DFT results

Compound  Case  Theory  Remark  Result
F on O's site in amorphous In-Ga oxide (In:Ga = 3:1)  at an O site originally bonded to Ga at 1.93 Å, In at 2.14 Å, In at 2.16 Å, In at 2.27 Å  DD-PBE0  a learned potential made the glass; not checked against measurements; one site in one model  (+/-) CTL below the CBM -0.89 eV
a-In-Ga-O (In:Ga = 2:1) containing an H_i defect  mean over samples  HSE  a learned potential made the glass; not checked against measurements; the RPA puts such levels lower in energy  energy below the CB edge at which the formation energies of the most stable +1 site and the most stable -1 site cross (hydride only for charge -1) -1.12 eV